hcp Co (P63/mmc), -0.8% uniaxial strain along [1-100] / HISS / computed band-gap energy 0.00 eV [experiment: unstrained Co (P63/mmc): band gap = 0 eV (a metal, no gap)]
orthorhombic GaIn₃AlN₅ (Imm2) / DD-PBE0 / computed band-gap energy 1.31 eV
PbHg2ZnTe4 (R3m) / r²SCAN / conduction-band effective mass 0.11 m₀
triclinic C₁₂H₁₄Cl₂N₂O₈ (P1̄), at 3 GPa / HSE06+D3 / longest H–neighbour distance in the first coordination sphere 1.085 Å / volume change -12.50 %
Ag2CoGeSe4 (Pmn21), spins 90° spiral / LDA / computed band-gap energy 0.00 eV
monoclinic Co₂Cu₅Ni₅ (C2/m), (001)-plane biaxial strain: +1.5%, cell clamped out of plane / GGA-PBEsol / spin polarization P close to the Fermi level -54.25 % / largest on-site spin moment 1.759 Bohr magnetons / E_strain 6.363 meV/atom / ⟨σ∥⟩ (tension positive) 6.068 GPa
monoclinic Rb₃KCa₂Pb₂ (Pm), +1% biaxial strain parallel to (100) / r²SCAN / longest Rb–neighbour distance in the first coordination sphere 4.795 Å / strain along the (100) plane normal -0.930 %
tetragonal MnCu₄ZnAlGa (P4/mmm) / MACE-MPA-0 (machine-learned potential) / cell volume per atom 13.2 Å³ per atom
hexagonal NaSnSb (P6₃mc) / PBEsol+SOC (remark: doubtful: it includes the strain energy of another functional's geometry) / ΔHf -0.22 eV per atom
tetragonal CrPd₂Ag (P4/mmm), at 16 GPa / rVV10 / density of states within about 0.2 eV of the Fermi energy 0.745 states/eV per atom / ⟨vF⟩ 3.219 10⁵ m/s / spin polarization P close to the Fermi level 74.66 % / largest on-site spin moment 3.179 Bohr magnetons / MCA energy (positive for easy-axis anisotropy) 0.014 meV/atom / magnetocrystalline anisotropy energy density (positive for an easy axis) 0.154 MJ/m³
tetragonal ScFe₂Ga₄ (I4/mmm) / PBEsol+DMFT / maximum PM-phase persistent d-shell moment 1.294 Bohr magnetons / instantaneous d-shell moment (maximum over sites) 2.086 Bohr magnetons / quasiparticle mass renormalisation 3.101
FeRh4Zn2Sn (P4/mmm) / MACE-MPA-0 (machine-learned potential) / Hill-averaged shear modulus GH 64.81 GPa / E_VRH 173.5 GPa / elastic stiffness constant C11 283.9 GPa / elastic stiffness constant C12 94.10 GPa / elastic stiffness constant C13 158.3 GPa / elastic stiffness constant C33 220.9 GPa
cubic ZnCoAl₄O₈ (F4̄3m) / LDA / net spin moment 0.21 Bohr magnetons per atom
cubic RhCo₇ (Fm3̄m), +3% biaxial strain parallel to (001) / r²SCAN / density of states within about 0.2 eV of the Fermi energy 0.741 states/eV per atom / spin polarization P close to the Fermi level -63.99 % / largest on-site spin moment 2.019 Bohr magnetons
trigonal ZrSiC₂ (P3m1), +1.5% biaxial strain parallel to (0001) / revTPSS / conduction-band effective mass 0.35 m₀
tetragonal Ta₃Ru (P4/mmm), +1.5% biaxial strain parallel to (001) / HSE06 / density of states within about 0.2 eV of the Fermi energy 0.265 states/eV per atom / ⟨vF⟩ 8.248 10⁵ m/s
tetragonal AuAlGeSe₄ (I4̄) / HSE06 / B0 38 GPa
tetragonal Mg₃BN₃ (P4/mmm) / SevenNet-l3i5 (machine-learned potential) / min. optical phonon freq. at Γ (imag. as negative) 142.2 cm^-1
monoclinic Sr₃Cd₂SnGe (C2/c) / PET-OMat-S (machine-learned potential) / transverse acoustic velocity vT in polycrystalline form 1.676 km s⁻¹ / elastic-constant Debye temperature TD 174.6 K
tetragonal Pt₅NiSb (P4/mmm) / LDA / net spin moment 0.00 Bohr magnetons per atom
tetragonal TiCo₂Al₅ (I4/mmm) / r²SCAN / ΔHf -0.48 eV per atom
rhombohedral Sr₃In₂O₄Te₂ (R3̄m) / OFR2 / computed band-gap energy 0.00 eV
C6H12Se2 (P-1) / rVV10 / cell volume per atom 10.3 Å³ per atom
MnPtBi2O8 (Cmmm) / GGA-PBEsol / density of states within about 0.4 eV of the Fermi energy 0.343 states/eV per atom / spin polarization P close to the Fermi level 4.70 % / largest on-site spin moment 2.687 Bohr magnetons